1. lithium in place of an ruthenium atom in amorphous Ru80P20, averaged over sites: RPBE on r2SCAN geometries (remark: the same calculation in r2SCAN missed its lab check; a learned potential made the glass; only 2 sites gave a value; sites were chosen for an easy hop of the host's atom) vacancy-assisted diffusion activation energy measured from the Ru self-diffusion value (difference of migration barriers, less the binding to the vacancy) -0.81 eV
2. silicon in place of an ruthenium atom in amorphous Ru80P20, averaged over sites: DFT-r2SCAN (remark: this method missed its lab check; a learned potential made the glass; sites were chosen for an easy hop of the host's atom) vacancy-assisted diffusion activation energy measured from the Ru self-diffusion value (difference of migration barriers, less the binding to the vacancy) -0.45 eV
3. magnesium in place of an ruthenium atom in amorphous Ru72B28, averaged over sites: PBEsol on r2SCAN geometries (remark: the same calculation in r2SCAN missed its lab check; a learned potential made the glass; some hops differ from the host atom's; only 1 site gave a value; sites were chosen for an easy hop of the host's atom) vacancy-assisted diffusion activation energy measured from the Ru self-diffusion value (difference of migration barriers, less the binding to the vacancy) -1.72 eV
4. gallium in place of an ruthenium atom in amorphous Ru50Ti50, averaged over sites: RPBE on r2SCAN geometries (remark: the same calculation in r2SCAN missed its lab check; a learned potential made the glass; sites were chosen for an easy hop of the host's atom) vacancy-assisted diffusion activation energy measured from the Ru self-diffusion value (difference of migration barriers, less the binding to the vacancy) -0.18 eV
5. gallium in place of an ruthenium atom in amorphous Ru70Ta30, averaged over sites: PBEsol on r2SCAN geometries (remark: the same calculation in r2SCAN missed its lab check; a learned potential made the glass; sites were chosen for an easy hop of the host's atom) vacancy-assisted diffusion activation energy measured from the Ru self-diffusion value (difference of migration barriers, less the binding to the vacancy) -0.51 eV
6. yttrium in place of an ruthenium atom in amorphous Ru50Zr50, averaged over sites: DFT-r2SCAN (remark: this method missed its lab check; a learned potential made the glass; some hops differ from the host atom's; only 1 site gave a value; sites were chosen for an easy hop of the host's atom) vacancy-assisted diffusion activation energy measured from the Ru self-diffusion value (difference of migration barriers, less the binding to the vacancy) -0.91 eV